{"compound": "aluminium", "space_group": "#225", "system": "(111) cleavage through a layer of substitutional S on Al sites, 3.63 S atoms/nm² (1 per 4 primitive surface cells), charge-neutral supercell, cleaved between atomic layers 2.30 Å apart", "method": "r2SCAN+rVV10 on r2SCAN geometries", "remark": "not checked against measurements", "relaxed W_sep (total for the two surfaces) [J m⁻²]": 1.225}